Computed values

We ran vdW-DF2 on the (001) surface of TaNb11 in Immm (4.9 Å film) and found that its work function is 4.0 eV.
When MnFeGa2 in P4/mmm is calculated with r²SCAN, the density of states within about 0.4 eV of the Fermi energy is 0.469 states/eV per atom, the spin polarisation of the electronic states near the Fermi level is -9.98 % and the maximum local spin moment is 3.388 μB.
When a 2D sheet of ZrSnSe4 (zirconium tin selenide) in P21/m (N = 2 layers) is calculated with HSE06+D3, the electron affinity (EA) is 5.1 eV.
We ran vdW-DF3-opt1 on calcium at the niobium position (CaNb) in niobium tetratelluride in C2/c (sublattice concentration 1/6) and found that its calculated HOMO-LUMO gap is 0.000 eV.
We ran rVV10 on lead at the vanadium position (Pb_V) (4-fold site) in beta-vanadium pentoxide (sublattice concentration 1/8) and found that its total spin moment m_s of the cell is 1 μB and its maximum local spin moment is 0.528 μB.
We ran rVV10 on TiSn3NbS10 (titanium tin niobium sulfide) in P3m1 and found that its density of states within about 0.4 eV of the Fermi energy is 0.265 states/eV per atom.
We ran mBEEF on antimony at the sulfur position (SbS) in sodium hydrosulfide in R3m (sublattice concentration 1/12) (remark: doubtful: it includes the strain energy of another functional's geometry) and found that its ΔE_sub is 3.5 eV.
When the (100) surface of Pt-Cu-Ga compound Pt4CuGa in C2/m (11.0 Å thin film) is calculated with vdW-DF2, the work function is 5.5 eV.
We ran PET-OMat-S (machine-learned potential) on MgZrNi2Bi2 in I-42d (remark: without LO-TO splitting) and found that its highest Γ-point phonon frequency is 230 1/cm.
When RhCo5Ni2 in Pmmn is calculated with vdW-DF2 (remark: doubtful: it includes the strain energy of another functional's geometry), the enthalpy of formation is 0.1 eV atom⁻¹.
We ran DFT-LDA on ordered Cs1.5Rb0.5IrClBr5 in Pmm2 (remark: doubtful: the smearing may have much effect on the result) and found that its net magnetization is 0.0 Bohr magnetons per atom.
We ran r2SCAN+SOC on Pb substituting for Au in AuCoS2 in P2/c (1 in 8) (remark: doubtful: it includes the strain energy of another functional's geometry) and found that its ΔE_sub is 0.3 eV.
We ran r²SCAN on Nd2CN2O2 in P-3m1 and found that its maximum local spin moment is 2.680 μB.
When the (10-10) surface of Nb4V2Mo3 in P-3m1 (15.5 Å film) is calculated with GGA-PBEsol, the γ_surf is 3.0 J/m^2.
We ran PBE0 on ThTlAuS3 (thorium thallium gold sulfide) in Cmcm and found that its median optical transition energy is 6.113 eV.
We ran r²SCAN on Hf5ZrVSb2 (hafnium zirconium vanadium antimonide) in Amm2 and found that its volume is 21 Å^3/atom.
We ran MACE-MPA-0 (machine-learned potential) on a neutral interstitial boron atom (B_i) in Fe-Pd compound FePd3 in P63/mmc (24-atom cell, Fe-rich growth conditions) and found that its formation energy E_f is 0.0 eV.
We ran HSE on the (110) surface of MgVO3 (magnesium vanadium oxide) in Cmcm (4.7 Å thin film) and found that its net magnetization is 0.2 Bohr magnetons per atom.
When TaYN2O in Pmc21 is calculated with r²SCAN, the cell parameter a is 7.862 Å, the cell length b is 5.502 Å and the c lattice constant is 5.695 Å.
When Ag5F3Br2(100) in C2/m (10.3 Å thin film) is calculated with HSE, the electron affinity (EA) is 5.1 eV.
We ran HSE12s on chlorine at the sulfur position (ClS) (site 5 of 10) in AgZn3InS5 (silver zinc indium sulfide) in P1 (sublattice concentration 1/20) and found that its calculated maximum gap around the Fermi energy is 1.521 eV, its calculated HOMO-LUMO gap is 0.560 eV, its total spin moment m_s of the cell is 1 μB and its maximum local spin moment is 0.251 μB.
When fluorine at the oxygen position (FO) (next to 1 Ge and 1 Si) in GeSiN2O in Pc (sublattice concentration 1/8) is calculated with HSE, the cell parameter a is 5.118 Å, the cell length b is 8.138 Å, the c lattice constant is 5.736 Å, the average of the 2 shortest interatomic distances from the doping site is 2.020 Å and the ΔV_atom/V_atom is 0.943 %.
When V3Ga2N (vanadium gallium nitride) in P4132 is calculated with GGA-PBEsol, the enthalpy of formation is -0.7 eV atom⁻¹.
When NiAgSe3 (nickel silver selenide) in C2/m is calculated with r²SCAN, the shortest nearest-neighbor distance is 2.382 Å.
We ran HSE on the (001) surface of Sr2NF in Fd-3m (13.2 Å film) and found that its calculated electronic band gap is 1.7 eV.
We ran r²SCAN on a neutral Bi-on-Au antisite in PdAuBi6 in R-3 (32-atom cell) and found that its mean radial displacement of the defect's first coordination shell (positive outward) is 0.252 Å and its maximum host-atom displacement Δr_max is 0.263 Å.
In the lab, Mg3V2O8 (Cmce) shows an optical gap of 3.85 eV (fundamental absorption boundary, optical absorption). We ran HLE17 on magnesium orthovanadate in Cmce and found that its calculated maximum gap around the Fermi energy is 3.207 eV and its calculated HOMO-LUMO gap is 3.207 eV.
We ran SCAN+rVV10 on the (100) surface of Ti-Co-Pt-Ga compound TiCoPtGa in I-4m2 (5.8 Å thin film) and found that its work function is 4.5 eV.
We ran r²SCAN on a neutral missing oxygen atom (VO) (next to 1 Ge and 2 Pd) in a sheet of Pd2GeO6 (27 atoms per supercell) (remark: doubtful) and found that its VBM depth below vacuum is 7.6 eV.
When Cs2VBr6 (cesium vanadium bromide) in Fm-3m is calculated with PBEsol+DMFT, the largest long-lived d-shell local moment in the paramagnetic state is 1.124 μB and the largest instantaneous d-electron local moment is 1.744 μB.
We ran r²SCAN on Li3Tl2Br5 (lithium thallium bromide) in C2/m and found that its volume is 28 Å^3/atom.
We ran GGA-PBEsol on Bi3SnAsS7 in Cm and found that its enthalpy of formation is -0.3 eV atom⁻¹.